We ran PBEsol on a neutral Pt self-interstitial in PtCoSi4 (R-3m, no. 166) (supercell size: 24 atoms) and found that its electronic density of states near the Fermi level (within about 0.4 eV) is 0.224 states/eV per atom. We ran r2SCANh on a substitutional Ge impurity at the P site (site 1 of 2) in In3P2As (P3m1, no. 156) (25% Ge substitution) (remark: doubtful: a missing or small moment may come from starting with too little spin, or none) and found that its net spin magnetization integrated over the cell is 0.000 μB and its maximum site-projected spin moment is 0.000 μB. We ran PBE on the (110) face of B2 RuHf (Pm-3m, no. 221) (t_film = 4.5 Å) and found that its WF is 4.16 eV. When B at a substitutional site in carbon (Fd-3m, no. 227) (1/54 substitution) is calculated with PBEsol, the calculated largest spacing between adjacent energy levels near the Fermi level is 3.805 eV and the calculated ε(lowest unoccupied) − ε(highest occupied) is 0.000 eV. In the lab, C (diamond, Fd-3m) shows a band gap of 5.47 eV (undoped). When Hg2AsI (R3m, no. 160) is calculated with LDA, the unit cell dimension a is 4.436 Å, the c is 22.33 Å, the mass density is 7.892 g/cm³, the mean nearest-neighbour (NN) spacing is 2.640 Å and the smallest interatomic separation is 2.503 Å. When the (11-20) surface of PtCoO2 (R-3m) (7.0 Å film) is calculated with PBEsol, the surface energy per unit area is 1.83 J/m². We ran RPBE+D3 on the (110) face of rock salt barium monotelluride (t_film = 19.7 Å) and found that its E_vac − E_VBM is 3.85 eV. Measurements on BaTe (cubic, Fm-3m) find an ionisation energy of 4.8 eV (298 K, photoelectric threshold). When ordered In0.2Ga0.8P0.2As0.8 (Cm, no. 8) is calculated with MACE-MPA-0 (machine-learned potential), the Hill-averaged shear modulus G_H is 31.66 GPa and the E_VRH is 81.39 GPa. When the (11-20) face of TaZrCN (R3m, no. 160) (t_film = 8.0 Å) is calculated with PBE, the mean nearest-neighbour (NN) spacing is 2.136 Å, the extent of the slab's atomic coordinates along the surface normal is 6.434 Å and the smallest interatomic separation is 2.042 Å. When a two-dimensional (2D) nanosheet of Ta2PdS3Se3 (Cm, no. 8) (1-layer) is calculated with PBE+D3(BJ), the formation energy is -0.72 eV per atom. We ran PBE on the (110) surface of ZrTiSi4 (F222) (8.6 Å film) and found that its surface energy per unit area is 1.98 J/m². When ordered W0.5Mo0.5S0.5Se1.5 (Cm, no. 8) is calculated with PBE+D3(BJ), the formation energy is -0.70 eV per atom. When BaSnF4 (P4/nmm) is calculated with rev-vdW-DF2, the mean atomic volume is 17.4 A^3/atom. We ran PET-MAD-S 1.6 (machine-learned potential) on Ag substituting for Mg in MgSc4CdAl2 (R-3m) (1 in 4) and found that its substitutional energy is -0.37 eV. When a neutral Li-on-Ag antisite in Li3Ag (Fm-3m) (32-atom cell) is calculated with r2SCAN, the electronic density of states near the Fermi level (within about 0.4 eV) is 0.356 states/eV per atom. When a two-dimensional (2D) nanosheet of Sn2GeSe6 (R-3, no. 148) (1-layer) is calculated with MS2, the EA is 5.30 eV.